Simulation summary

When a Si atom (bonded to 4 O at 1.61 to 1.62 Å; 5.6 Å into the amorphous SiO2 from the interface at the C face (000-1) of 4H-SiC) in a stack of SiO2 on the polar faces of 4H-SiC (model 3) is calculated with HSE06 ΔSCF (remark: atoms' shifts narrowly missed their lab check; one small model of the interface; the frozen core made Si's shifts 12% too large in test molecules; includes this model's interface dipole), the Si 2p binding energy shift relative to the average inside the 4H-SiC is 3.01 eV.
When Ge_Se in a puckered GeSe single layer without substrate is calculated with r²SCAN+rVV10 (remark: depends on the cell's size; an unsure charge correction; such values missed their lab check), the charge-state transition level (2+/1+) referenced to the VBM is -0.69 eV, the charge-state transition level (2+/1+) under the CBM is 2.30 eV and the (+2/+1) transition level referenced to vacuum is -5.68 eV.
We ran HSE06 at r²SCAN's lattice on a C-for-Si substitution adjacent to a C-for-Si substitution (C_Si–C_Si) in beta-Si₃N₄ (charge -2, Cs symmetry) (remark: further local modes may be missing) and found that its average distance between the other of the two defect C atoms and its 3 neighbouring N atoms in a supercell of 84 lattice sites sampled at a single k-point is 1.470 Å and its mean separation of one of the defect's two carbon atoms from 3 neighbouring nitrogen atoms in a cell of 84 lattice sites sampled at one k-point is 1.471 Å.
We ran optB88-vdW//rev-vdW-DF2 on an adlayer of atomic Si on Si-terminated C49-TiSi2(021) (axes a < c < b) (1.36 nm² cell) (remark: not checked against measurements; at best metastable in rev-vdW-DF2) and found that its adlayer formation energy per adsorbate at 14.7/nm², with gaseous SiH₄ and H₂ as reference states is -0.07 eV and its adlayer formation energy per adsorbate at 18.4/nm², with gaseous SiH₄ and H₂ as reference states is 0.12 eV.
We ran harmonic transition-state theory on r²SCAN+rVV10//rev-vdW-DF2 on the ALD surface step Si₂H₆* + Cl* → SiH₃SiH₂* + HCl* on Rh(111) with 4.0 nm⁻² of preadsorbed Cl (1.01 nm² cell) (remark: the same calculation in rev-vdW-DF2 missed its lab check on clean surfaces' barriers; it may split as it lands; the path may rise further; only an estimate, as no saddle converged; the slab's lower magnetic state isn't used; further bonds break past the saddle) and found that its common logarithm of the rate constant of the forward reaction in s⁻¹ per site, at 200 °C and unit coverages is 12.3, its common logarithm of the rate constant of the forward reaction in s⁻¹ per site, at 300 °C and unit coverages is 12.2 and its common logarithm of the rate constant of the forward reaction in s⁻¹ per site, at 400 °C and unit coverages is 12.2.
When Mn impurity at the hcp Ru (101̄1)[12̄10] symmetric tilt GB (1.52 solute atoms per nm²) is calculated with RPBE (remark: the same calculation in r2SCAN missed its lab check), the E_seg at the most stable site (reference: most stable site in bulk Ru, negative = bound) is -0.25 eV.
We ran detailed balance with unit sticking on optB88-vdW//rev-vdW-DF2 on SiCl₂I₂ adsorbed at the (011) face of PtSi with Si termination (axis convention b < a < c) (remark: the same calculation in rev-vdW-DF2 missed its lab check on binding energies; a pose with a barely broken bond is lower; some starts fell apart, so it may be short-lived) and found that its log10 of the rate constant for desorption in s⁻¹ at 200 °C is 10.3, its log10 of the rate constant for desorption in s⁻¹ at 300 °C is 11.4 and its log10 of the rate constant for desorption in s⁻¹ at 400 °C is 12.2.
When the Li interstitial (Liᵢ) in 4H-SiC (4H polytype, charge +1, no free-carrier scattering, 1e20 defects/cm³, averaged over directions) is calculated with r²SCAN + T-matrix and Boltzmann transport (remark: this method missed its lab check on dopants that give free carriers; the defect's scattering is probably a little low), the 200 K lattice thermal conductivity is 717 W m-1 K-1, the 400 K lattice thermal conductivity is 232 W m-1 K-1 and the 600 K lattice thermal conductivity is 139 W m-1 K-1.
When the fragmentation of surface-bound SiClN(C(CH₃)(NCH(CH₃)₂))(CH(CH₃)₂) into the adsorbates N,N'-diisopropylacetamidinate and SiCl on the nickel/silicon-terminated (111) face of NiSi (iPr-amd: N,N'-diisopropylacetamidinate) is calculated with harmonic transition-state theory on optB88-vdW//rev-vdW-DF2 (remark: the same calculation in rev-vdW-DF2 missed its lab check on barriers), the base-10 logarithm of the per-site reverse rate constant in s⁻¹ at 300 °C and unit coverages is 0.1.
We ran rev-vdW-DF2//r²SCAN+rVV10 on EtOH adsorbed on amorphous InGaZnO4 with 6.9 OH per nm² (coverage 0.86 per nm², intact) (remark: not checked against measurements; one small patch, and a learned potential made the glass; the surface is metastable, as it has a lower form) and found that its binding energy to the surface (negative if bound) is -0.89 eV.
When bcc Mo(110) with one surface Mo vacancy per cell (112 Å² surface cell) is calculated with r²SCAN + Boltzmann transport (remark: this method missed its lab check), the 1 − p, with p the Fuchs specularity parameter (0 for specular reflection) is 0.440, the current-direction-averaged slope of film resistivity versus inverse thickness per surface, thick-film limit is 4.64 μΩ cm nm, the dρ/d(1/t) per surface in the thick-film limit, J ∥ [001] is 5.20 μΩ cm nm, the dρ/d(1/t) per surface in the thick-film limit, J ∥ [11̄0] is 4.08 μΩ cm nm, the diffuse scattering cross section per defect is 37.6 Å² and the ρt (defective) − ρt (clean), scaled to an areal defect density of 1 nm⁻² is 3.96 μΩ cm nm.
When an O vacancy defect adjacent to a Si-for-La substitution (Vac_O–Si_La) in hexagonal La₂O₃ (P3̄m1) (in its lowest form at each charge) is calculated with HSE06 hybrid DFT (remark: the supercell may bias an open shell's anisotropy; not checked against measurements), the Fermi level above EV at which the stable charge state changes between +3 and +2, for a hydrostatic volume change of -1.5% is 3.700 eV, the Fermi level above EV at which the stable charge state changes between +3 and +2, for a hydrostatic volume change of +1.5% is 3.727 eV, the Fermi level above EV at which the stable charge state changes between +3 and +2, with -2% biaxial strain in the (001) plane is 3.711 eV, the (+3/+2) charge transition level above the VBM at -1% strain under uniaxial stress along [100], most favorable defect orientation is 3.691 eV and the (+3/+2) charge transition level above the VBM at +1% strain under uniaxial stress along [100], most favorable defect orientation is 3.711 eV.